Calculated properties

initially clean anatase TiO₂(101) after substitution of 2.6 O atoms per nm², each by 2 Br, 1.16 nm² cell
functional: r2SCAN+rVV10
Q_Bader (mean) of added Br bound to 1 Ti: -0.46 e
average Br–Ti bond length of added Br bonded to 1 Ti: 2.373 angstrom

amorphous hydrogenated silicon carbonitride (a-SiCN:H) containing 39 at.% hydrogen (Si₃₆N₂₂C₂₈H₅₄ model), one H2 molecule, at one cell's bottleneck, centred 2.03 Å from the nearest atom of the undisturbed glass, closest contact H to H 2.22 Å
functional: r2SCAN on r2SCAN+rVV10 geometries
remark: not checked against measurements; the glass is a bond-switching model
gas permeation barrier, taken as the maximum insertion energy along the easiest path through the glass with respect to the free gas: 0.12 eV
migration barrier from the lowest-energy site to the highest saddle point on the most favorable path through the glass: 0.15 eV

tungsten (110) surface with an ordered (2×1) oxygen adlayer in three-fold hollows at half-monolayer coverage, butanethiol adsorbed, 1.13 nm² cell
functional: transition-state theory on rev-vdW-DF2//r2SCAN+rVV10
remark: not checked against measurements
Arrhenius activation energy Ea,des for desorption of the intact molecule, T = 250 °C: 1.13 eV
decadic logarithm of the molecular desorption rate constant in s⁻¹ at 150 °C: 4.3
decadic logarithm of the molecular desorption rate constant in s⁻¹ at 250 °C: 6.9
decadic logarithm of the molecular desorption rate constant in s⁻¹ at 350 °C: 8.6
decadic logarithm of the molecular desorption rate constant in s⁻¹ at 450 °C: 9.9

the reaction Ti(C2H5)F3* → TiF3* + C2H5* on Al-terminated Al3Ti(110)
functional: RPBE//rev-vdW-DF2
remark: this method puts whole depositions too far uphill
reaction energy at infinite separation of the adsorbed species: 0.37 eV

excess In atom in non-crystalline SiO₂, charge +3, Fermi level at mid-gap, mean over cells' lowest sites
functional: r2SCAN+rVV10 on r2SCAN geometries
remark: not checked against measurements; a learned potential made the glass
E_sol (ref. bulk In): 6.32 eV
solution energy relative to a free In atom: 3.68 eV

dual cation-doped m-ZrO₂ (P21/c) with Al on 6.25% and Si on 3.12% of cation sites and charge-compensating vacancies on 1.56% of O sites, stress-free, one quasi-random Zr29Al2SiO63 cell
functional: r2SCAN+rVV10
remark: not checked against measurements; the monoclinic phase is strongly distorted
minimum pseudocubic lattice parameter: 5.121 angstrom
intermediate pseudocubic lattice parameter: 5.126 angstrom
long-axis lattice parameter of the pseudocubic cell: 5.351 angstrom

(0001)-oriented wurtzite Al₀.₆₇Sc₀.₃₃N between short-circuited tantalum-terminated TaC(111) electrodes, 8 cation planes thick, ordered alloy with zigzag chains of the rarer cation, rock-salt TaC strained to fit the film, abrupt single-domain model
functional: RPBE on r2SCAN+rVV10 geometries
remark: not checked against measurements; carriers spilled into the film in r2SCAN+rVV10, so barriers and fields reflect a pinned band edge, not the interface
internal electric field along the film normal (positive along the polarization): -6.6 MV/cm

substrate-free HfO₂ film with a thickness of 8 cation layers, cut parallel to the (110) plane of the polar Pca21 crystal, polar axis c, with 1 H2O taken up on each face per 36 Å² cell
functional: r2SCAN+rVV10
remark: not checked against measurements
bond length averaged over cation layer 1 as counted from each of the two surfaces: 2.086 angstrom
bond length averaged over cation layer 2 as counted from each of the two surfaces: 2.125 angstrom
bond length averaged over cation layer 3 as counted from each of the two surfaces: 2.125 angstrom
bond length averaged over cation layer 4 as counted from each of the two surfaces: 2.129 angstrom

(111)-oriented CoSi₂ with a bare surface ending in the atomic planes Si, Co, Si, surface Si atom (bonded to 3 Co and 2 Si, and to Al of the adsorbate; level with the adsorbate-free surface's top heavy atom; one of 3 alike) beside reacted AlMe3 (split into CH3Al (on Co and Si) and 2 × CH3 (on Si)), coverage 0.91 per nm²
functional: r2SCAN on r2SCAN+rVV10 geometries
remark: other products may be lower
net Bader charge of the silicon atom in the ground state: 0.11 e
Si Bader charge (core-hole state, incl. hole charge): -0.70 e

a-HfO₂ on monolayer MoS₂, Mo atom (bonded to 6 S at 2.39 to 2.40 Å; 3.1 Å into the monolayer MoS2 from the interface) in a stack
functional: HSE06 on HSE06+D3(BJ) geometries
remark: one small model of the interface
q_Mo (IAO, ground state): 0.41 e

protolytic elimination of HCl from SiH₂Cl₂ + (CH₃)₃CNH₂ to form SiH₂ClNHC(CH₃)₃ in the gas phase
functional: transition-state theory with Eckart tunneling on ωB97M-V//ωB97X-D3(BJ)
remark: this method missed its lab check on rates
log10 P_rxn (per collision, T = 100 °C, high-pressure limit): -8.2
log10 P_rxn (per collision, T = 200 °C, high-pressure limit): -7.7
log10 P_rxn (per collision, T = 300 °C, high-pressure limit): -7.4
log10 P_rxn (per collision, T = 400 °C, high-pressure limit): -7.2

monoclinic ZrO2 (P21/c), Li on Zr's site, net spin 1 μB at charge -2 and 0 μB at charge -3
functional: HISS
remark: one charge is never the lowest (negative U); the host also self-traps holes; such values missed their lab check
vertical emission energy for radiative hole capture at charge state -3: 0.33 eV
optical ionization energy (vertical) for hole detrapping from charge -2: 3.61 eV

the gas-phase ion-pair formation e⁻ + ZrCl3(OCH2CF3) → ZrCl3⁺ + OCH2CF3⁻ + e⁻
functional: B2GP-PLYP-D3(BJ)//ωB97X-D3(BJ)
remark: not checked against measurements
thermochemical threshold Eth(0 K): 10.46 eV

dissociation of TiCl₄(PH₃)⁻ into TiCl₃(PH₃) and Cl⁻ in the gas phase
functional: ωB97M-V//ωB97X-D3(BJ)
remark: not checked against measurements; far from the other functionals
D(0 K): 2.52 eV

SiCO glass without hydrogen (carbon content 9 at.%, represented by Si₄₂C₁₀O₆₄), one Ar atom, at one cell's bottleneck, in a ring of 12 Si, 1 C and 11 O atoms, centred 2.79 Å from the nearest atom of the undisturbed glass, closest contact Ar to O 2.88 Å
functional: transition-state theory on r2SCAN+rVV10
remark: not checked against measurements; the glass is a bond-switching model; the top is approximate, as no saddle converged; uncertain by an order of magnitude or more; a real film may be far more permeable
log₁₀[P/(mol m⁻¹ s⁻¹ Pa⁻¹)] (that cell, dilute gas, 200 °C): -13.5
log₁₀[P/(mol m⁻¹ s⁻¹ Pa⁻¹)] (that cell, dilute gas, 400 °C): -13.5
log₁₀[P/(mol m⁻¹ s⁻¹ Pa⁻¹)] (that cell, dilute gas, 900 °C): -13.5

Pd₂Si (P6̄2m), freestanding 0.56 nm thick membrane with (101̄0) surface orientation, made, 7 atomic layers, both faces Pd-terminated and cut 0.34 Å above the next Si layer, 300 K, current along [0001], by projection on atomic spheres
functional: r²SCAN
fraction of the ballistic conductance carried by layer 1 from the top (Pd): 16.1 %
fraction of the ballistic conductance carried by layer 2 from the top (Si): 7.1 %
fraction of the ballistic conductance carried by layer 3 from the top (Pd): 13.6 %
fraction of the ballistic conductance carried by layer 4 from the top (Pd/Si): 26.5 %

wurtzite Al₀.₇₅Sc₀.₂₅N alloyed with Ca and Zr at 4.17% and 4.17% of the cation sites, respectively, stress-free, one quasi-random Al32Sc12Zr2Ca2N48 cell
functional: r²SCAN
remark: the same calculation in HSE06 missed its lab check
calculated bandgap (counting any defect levels): 3.27 eV

gaseous [Ti(SH)4]2
functional: PBE0-D3(BJ)
shortest Ti-S distance, centre to ligand: 2.285 angstrom
maximum centre–ligand Ti–S bond distance: 2.865 angstrom
IAO charge on the central Ti: 1.00 e
central-atom Ti charge from Bader charge analysis: 1.88 e
through-space distance between the two central atoms: 3.263 angstrom

AlN (wurtzite), Nd content 8.33% of cation sites, stress-free, one quasi-random Al44Nd4N48 cell, uniform polarization reversal through the layered hexagonal structure
functional: HSE06 on r2SCAN+rVV10 geometries
remark: not checked against measurements
barrier height for polarization switching: 253.9 meV per formula unit

180° domain wall on the (112̄0) plane in wurtzite Al₀.₁₆₇Ga₀.₈₃₃N, the armchair inversion boundary, one random arrangement of 240 sites
functional: r2SCAN+rVV10
remark: not checked against measurements
EDW: 383 mJ/m²
average activation energy per unit wall area for moving a flat domain wall by one step: 334 mJ/m²

adsorbate-free W(110) against non-crystalline Si₃N₄ with 4.3 NH₂ and 4.3 NH per square nanometre, initial uptake of WCl5 after the inhibitor acetylacetone (enol) (100 Pa; a layer with a one-molecule gap in each cell wherever it stays), precursor at 10 Pa
functional: transition-state theory on rev-vdW-DF2//r2SCAN+rVV10 (no better than guessing on published processes)
remark: this method missed its lab check on sticking probabilities; first steps on ideal surfaces, not a film's selectivity; one patch of a glass that a learned potential made; the slab has a lower form; this approach missed its lab check on selectivity; uptake on W(110) may be too high
lg of the substrate-to-substrate uptake rate ratio, W(110) divided by Si₃N₄, T = 250 °C: 0.0
lg of the substrate-to-substrate uptake rate ratio, W(110) divided by Si₃N₄, T = 400 °C: 0.0
lg of the substrate-to-substrate uptake rate ratio, W(110) divided by Si₃N₄, T = 550 °C: 0.0

amorphous-phase Zr₂Al₂O₇, one He atom, at one cell's bottleneck, in a ring of 2 Al, 2 Zr and 4 O atoms, centred 1.34 Å from the nearest atom of the undisturbed glass, closest contact He to Al 1.83 Å
functional: transition-state theory on r2SCAN+rVV10
remark: not checked against measurements; a learned potential made the glass; bonds of the glass change; uncertain by an order of magnitude or more; a real film may be far more permeable
log₁₀[P/(mol m⁻¹ s⁻¹ Pa⁻¹)] (that cell, dilute gas, 25 °C): -46.3
log₁₀[P/(mol m⁻¹ s⁻¹ Pa⁻¹)] (that cell, dilute gas, 200 °C): -34.2
log₁₀[P/(mol m⁻¹ s⁻¹ Pa⁻¹)] (that cell, dilute gas, 400 °C): -28.1

MoOBr₄ on Mo(321)
functional: detailed balance with unit sticking on rev-vdW-DF2
remark: this method missed its lab check on binding energies; some starts fell apart, so it may be short-lived
lg(k_des/s⁻¹) at T = 200 °C: -52.1
lg(k_des/s⁻¹) at T = 300 °C: -40.0
lg(k_des/s⁻¹) at T = 400 °C: -31.5

free pair of neutral hydrogen and lanthanum atoms, lowest electronic state found, relative to the separate atoms
functional: scalar-relativistic CCSD(T)
remark: not checked against measurements
interatomic potential at 0.35 Å: 349.7 eV
interatomic potential at 0.4 Å: 253.9 eV
interatomic potential at 0.45 Å: 190.6 eV
interatomic potential at 0.5 Å: 146.3 eV
interatomic potential at 0.6 Å: 89.14 eV
interatomic potential at 0.7 Å: 55.08 eV